DFT-r2SCAN run on Na6CdGe2 in C2/m finished: average volume per atom = 26.1 A^3/atom
r2SCAN+D3(BJ) run on triclinic Au2N4TeSe in P1, no. 1 finished: average volume per atom = 24.0 A^3/atom
DFT-PBEsol run on FeCo2Pt5Ni2 in P4/mmm finished: average volume per atom = 13.0 A^3/atom
DFT-PBEsol run on Zn3Cd3SeSTe4 in Cm finished: average volume per atom = 28.3 A^3/atom
PET-OMat-S (machine-learned potential) run on hexagonal Ti4GeC2Bi in P-6m2, no. 187 finished: average volume per atom = 14.8 A^3/atom
PET-OMAD-S (machine-learned potential) run on monoclinic Pd8AuSn2 in C2/m, no. 12 finished: average volume per atom = 15.7 A^3/atom
PET-MAD-S 1.6 (machine-learned potential) run on orthorhombic TaRuSi in Pnma, no. 62 finished: average volume per atom = 14.5 A^3/atom
WC run on rhombohedral ScAsO3 in R3m, no. 160 finished: average volume per atom = 14.4 A^3/atom
DFT-PBEsol run on tetragonal IrCoGe2 in P4/mmm, no. 123 finished: average volume per atom = 13.2 A^3/atom
PET-OMat-S (machine-learned potential) run on La2Sc in Immm finished: average volume per atom = 32.8 A^3/atom
DFT-r2SCAN run on orthorhombic Fe2Ni in Pnma, no. 62 finished: average volume per atom = 11.4 A^3/atom
PET-OMat-S (machine-learned potential) run on hexagonal Yb5Si3 in P63/mcm, no. 193 finished: average volume per atom = 23.1 A^3/atom
DFT-PBEsol run on rhombohedral CsEuS2 in R-3m, no. 166 finished: average volume per atom = 29.4 A^3/atom
MS0 run on monoclinic Sr2LaTaO6 in C2/m, no. 12 finished: average volume per atom = 15.2 A^3/atom
MACE-MPA-0 (machine-learned potential) run on Zr4TiZn in Cmmm finished: average volume per atom = 20.5 A^3/atom
EAM (force field) run on tetragonal Zr4PtAg in P4/mmm, no. 123 finished: average volume per atom = 21.2 A^3/atom